Computed values

When NaTiHg (space group Pbcm) is calculated with r²SCAN, the density is 6.69 g/cm³, the energy above competing phases is 50 meV/atom, the cohesive energy is 2.22 eV/atom and the states at Fermi level is 0.57 per eV per atom. When Ni7Zn (space group Fm-3m, no. 225) (double counting: fixed, kelvin: 600) is calculated with PBEsol+DMFT at 600 K with a fixed double counting, the magnetic ions' share of the states at the poorer edge of the gap by DMFT, taken as 0 if there is no gap or a wide band sets it is 0.00 %. We ran r²SCAN on Mg19C3N7S2I (space group P63/mmc, no. 194) and found that its formation energy is -0.70 eV/atom. We ran r²SCAN on gallium(I) oxide (space group Pca21, no. 29) and found that its volume is 16.2 Å³/atom. We ran r²SCAN on ZrTaC2 (space group P4/mmm, no. 123) (no spin) and found that its density is 10.27 g/cm³, its cohesive energy is 8.07 eV/atom and its states at Fermi level is 0.271 per eV per atom. We ran r²SCAN+rVV10 on Zn2AlAsO6 (space group R3, no. 146) and found that its net magnetic moment is 0.00 μB/atom. We ran r²SCAN on SrZr3CS5 (space group Pnma, no. 62) and found that its density is 4.25 g/cm³, its energy above competing phases is 141 meV/atom and its cohesive energy is 5.81 eV/atom. We ran r²SCAN+rVV10 on Na2CdOF2 (space group P4/nmm, no. 129) and found that its density is 4.76 g/cm³, its energy above competing phases is 30 meV/atom and its cohesive energy is 3.76 eV/atom. When Cs2Ni2Mo3O12 (space group P213, no. 198) is calculated with r²SCAN+U (remark: the magnetic order is undecided), the largest atomic moment is 1.72 μB, the magnetisation is 0.00 T and the lead of parallel spins over the best other order is -1 meV per magnetic atom. We ran r²SCAN on Sc2GaP (space group Cmcm) and found that its net magnetic moment is 0.00 μB/atom. We ran r²SCAN on Cu2MgO4 (space group I41/amd) and found that its density is 4.55 g/cm³, its energy above competing phases is 46 meV/atom and its cohesive energy is 4.23 eV/atom. When NbVTe3 (space group P3m1) is calculated with r²SCAN+rVV10 (remark: the magnetic order is undecided), the net magnetic moment is 0.00 μB/atom. When Au2TaF3 (space group C2/m) is calculated with r²SCAN, the density is 10.94 g/cm³, the energy above competing phases is 115 meV/atom, the cohesive energy is 4.89 eV/atom and the states at Fermi level is 0.33 per eV per atom. As measured, As2O3 (P21/c) has a band gap of 4.0 eV (monoclinic). When claudetite (diarsenic trioxide) is calculated with evGW0, the theoretical band gap is 6.29 eV. We ran r²SCAN on CaNi5 (space group P6/mmm) and found that its bulk modulus is 139 GPa. We ran r²SCAN+rVV10 on AgAuO2H2 (space group P1, no. 1) and found that its density is 8.12 g/cm³, its energy above competing phases is 34 meV/atom, its cohesive energy is 3.49 eV/atom and its states at Fermi level is 0.05 per eV per atom. We ran r²SCAN+rVV10 on CoScVS4 (space group I-42d) and found that its formation energy is -1.35 eV/atom. We ran r²SCAN on LaPd6Si3 (space group P-6m2) and found that its theoretical band gap is 0.00 eV. We ran r²SCAN+DMFT at 600 K with a fixed double counting, paramagnetic on KBaFe3CoAs4 (space group Ccc2, no. 37) (double counting: fixed, bands: r2scan, kelvin: 600) and found that its paramagnet's gap by DMFT is 0.0 eV, its paramagnet's largest lasting local moment along one axis by DMFT is 0.86 μB and its largest instantaneous local moment along one axis by DMFT is 2.07 μB. We ran r²SCAN on AlGe5 (space group Pmma, no. 51) and found that its net magnetic moment is 0.00 μB/atom. We ran r²SCAN+U on SrHoCuFeO5 (space group P4mm) and found that its volume is 12.3 Å³/atom. When Gd2RuO5 (space group Pnma, no. 62) is calculated with r²SCAN, the formation energy is -2.67 eV/atom. We ran r²SCAN+rVV10 on the (110) surface of Ag2BiIO6 (space group C2/m) (remark: may be polar) and found that its surface energy is 1.06 J/m2. We ran PBEsol on Sc3Zr3IrSb2 (space group P-62m, no. 189) and found that its volume is 21.5 Å³/atom. We ran r²SCAN on CaCSbF (space group Pm) and found that its formation energy is -1.80 eV/atom. When Y2CuHfO6 (space group Ibca) is calculated with r²SCAN, the volume is 13.2 Å³/atom. We ran r²SCAN on Mn2FeCo (space group P4/mmm, no. 123) and found that its largest atomic moment is 3.31 μB, its magnetisation is 0.00 T, its size of the spin polarisation at Fermi level is 0.00 % and its lead of parallel spins over the best other order is -49 meV per magnetic atom. We ran r²SCAN+U on HgNi3XeO8 (space group R-3m, no. 166) and found that its volume is 14.3 Å³/atom. We ran r²SCAN on Y5N4 (space group R-3m, no. 166) (remark: the magnetic order is undecided) and found that its largest atomic moment is 0.11 μB, its magnetisation is 0.05 T and its size of the spin polarisation at Fermi level is 8 %. When Nb2HgZn2Al2Si2 (space group P21/m, no. 11) is calculated with r²SCAN, the net magnetic moment is 0.00 μB/atom. When ZnIn2SnSb4 (space group P-421m, no. 113) is calculated with r²SCAN+rVV10, the density is 5.70 g/cm³, the energy above competing phases is 5 meV/atom and the cohesive energy is 2.84 eV/atom. When Co5Al2Te3 (space group P-3m1, no. 164) is calculated with r²SCAN+rVV10 (remark: the magnetic order is undecided), the net magnetic moment is 0.97 μB/atom.